Computed values

Q: What does rev-vdW-DF2 give for the band of the Ge-H stretch of GeH bonded to Ge and two Si (one mode per cell) at the reacting site after the step SiH2Cl2(g) → SiHCl2* + H* (at the two atoms of one dimer (bare Ge and bare Ge)) on clean Si(001)-2×1 (2.4 nm² cell) (remark: not checked against measurements; the product may have lower forms)?
A: The infrared intensity (per cell, field normal to the surface) is 14 km/mol.

Task: estimate the r2SCAN+rVV10 result for the band of the bend of OH bonded to Si (mixed with the Si-O stretch of OH bonded to Si; motion of the slab's own bonds; the higher in wavenumber of 2 such; 4 modes per cell) at the reacting site before the step O-H* + SiPh(OMe)3 → O-SiPh(OMe)2* + MeOH on hydroxylated α-cristobalite SiO2(101) (single silanols, 4.9 OH/nm²) (slab model with a cell area of 1.6 nm²) (remark: not checked against measurements).
Answer: infrared intensity (per cell, field normal to the surface) 140 km/mol